DFT results

When the B_{C}-Vac_{C} associate in 3C-SiC (most stable configuration of each charge state) is calculated with HSE (remark: not checked against measurements), the relaxation volume in charge state 0 is 3.1 Å³, the lower bound over defect orientations of the formation energy change per unit tensile biaxial strain in the (001) plane, defect charge 0 is -139 meV/%, the maximum dE_f/dε over defect orientations for biaxial tensile strain in the (001) plane, charge state 0 is 97 meV/%, the strain derivative of the defect formation energy for uniaxial stress along [110] (tensile strain positive), charge state 0, minimum over defect orientations is -79 meV/% and the strain derivative of the defect formation energy for uniaxial stress along [110] (tensile strain positive), charge state 0, maximum over defect orientations is 62 meV/%. When Nᵢ in monoclinic HfO₂ (most stable configuration of each charge state) is calculated with r²SCAN (remark: not checked against measurements), the trace of the relaxation volume tensor for q = +2, EF at the VBM is 4.3 Å³ and the ΔV_rel (q = +2, EF = EC) is 6.0 Å³.